First-principles data

m-HfO<sub>2</sub>, Bi<sub>Hf</sub> center, net magnetization 0 μB (q = +1), 1 μB (q = 0) / DD-r2SCAN + one-dimensional multiphonon theory with HSE06 coupling (remark: one charge is never the lowest (negative U); the host also self-traps holes; other routes probably dominate; depends on where the coupling is taken; such values missed their lab check badly, and real capture can be far faster) / σ<sub>p</sub> (direct multiphonon, 300 K, q = 0): 1.1e-21 cm²
4H-SiC (P6<sub>3</sub>mc), Be<sub>C</sub> center, C(k) site, total magnetization 3 μ_B (q = +1) and 2 μ_B (q = 0) / HSE06 + one-dimensional multiphonon theory (remark: one charge is never the lowest (negative U); the same atoms are lower as another defect; the spin is unsure; from an extrapolated curve; other routes probably dominate; such values missed their lab check badly, and real capture can be far faster) / electron trapping cross-section at room temperature, direct multiphonon mechanism, trap charge +1 before capture: 2e-23 cm² / electron trapping cross-section at 150 K, direct multiphonon mechanism, trap charge +1 before capture: 1.1e-23 cm² / electron trapping cross-section at 450 K, direct multiphonon mechanism, trap charge +1 before capture: 7.4e-23 cm² / direct multiphonon electron capture coefficient at room temperature for the defect in charge state +1: 3.9e-16 cm³/s / thermal activation energy of σ<sub>n</sub> near 300 K, electron capture at q = +1: 0.06 eV
β-Si<sub>3</sub>N<sub>4</sub>, C<sub>i</sub> center, net magnetization 2 μB (q = 0), 1 μB (q = -1) / HSE06 + one-dimensional multiphonon theory (remark: from an extrapolated curve; other routes probably dominate; near or past the s-wave limit, so it only shows fast capture; such values missed their lab check badly, and real capture can be far faster) / σ<sub>p</sub> (direct multiphonon, 300 K, q = -1): 1.2e-15 cm² / σ<sub>p</sub> (direct multiphonon, 150 K, q = -1): 1.8e-15 cm² / σ<sub>p</sub> (direct multiphonon, 450 K, q = -1): 1.2e-15 cm² / C<sub>p</sub> (300 K, direct multiphonon capture, defect charge q = -1 before capture): 1.4e-08 cm³/s / activation energy of the hole capture cross section near 300 K for charge state -1: -0.01 eV